According to r2SCAN+rVV10, the HfPdSn(100) (F-43m)/La2SiO5(010) (P21/c) interface has a work of separation W_sep of 1.06 J/m², a smallest cross-interface atomic separation of 2.03 Å and an interface dipole (ID) of 1.26 eV.
At the r2SCAN+rVV10 level, Fd-3m LiGa(100) on Fd-3m Fe3O4(100) shows a work of separation W_sep of 1.72 J/m², a smallest cross-interface atomic separation of 1.76 Å and a ΔΦ (film relative to the substrate) of -1.22 eV.
At the r2SCAN+rVV10 level, I-4 Cu2ZnSnSe4(100) on I4/mmm Ba4As2O(001) shows a work of separation W_sep of 1.14 J/m², a smallest cross-interface atomic separation of 2.42 Å and an interface dipole (ID) of 1.43 eV.
According to r2SCAN+rVV10, the Pd3Te2(010) (Cmcm)/ZnGeAs2(110) (I-42d) interface (remark: this method failed a lab check: work of separation) has a work of separation W_sep of 1.32 J/m².
According to r2SCAN+rVV10, the Ca2Si(100) (Pnma)/WSe2(0001) (P63/mmc) interface has a work of separation W_sep of 0.58 J/m², a smallest cross-interface atomic separation of 2.94 Å and an interface dipole (ID) of -1.49 eV.
At the r2SCAN+rVV10 level, the PbSe(100) (Fm-3m)/InGaP2(100) (P-4m2) [zincblende (110)] interface shows a work of separation W_sep of 0.48 J/m², a smallest cross-interface atomic separation of 2.73 Å and an interface dipole (ID) of -0.51 eV.
At the r2SCAN+rVV10 level, the NbN(10-10) (P-6m2)/CdSe(110) (F-43m) interface (remark: this method failed a lab check: work of separation) shows a work of separation W_sep of 0.47 J/m².
According to r2SCAN+rVV10, Pm-3m TmAu(111) on Fm-3m K2S(111) (remark: this method failed a lab check: work of separation) has a work of separation W_sep of 1.17 J/m².
According to r2SCAN+rVV10, the RuAs2(101) (Pnnm)/CoO(100) (Fm-3m) interface has a work of separation W_sep of 1.23 J/m², a smallest cross-interface atomic separation of 1.94 Å and an interface dipole (ID) of 0.92 eV.
At the r2SCAN+rVV10 level, P4mm PbTiO3(100) on Fm-3m Rb2Te(110) shows a work of separation W_sep of 0.72 J/m², a smallest cross-interface atomic separation of 2.69 Å and an interface dipole (ID) of 1.90 eV.
According to r2SCAN+rVV10, the Au(111) (Fm-3m)/Ir2P(111) (Fm-3m) interface has a work of separation W_sep of 2.68 J/m², a smallest cross-interface atomic separation of 2.58 Å and a ΔΦ (film relative to the substrate) of 0.17 eV.
According to r2SCAN+rVV10, Tl(0001)/SiC(110) (zinc blende type) (remark: this method failed its lab check) has a work of separation W_sep of 1.24 J/m², a work of adhesion (capped at twice the metal surface energy) of 0.94 J/m² and a wetting angle θ of 0 °.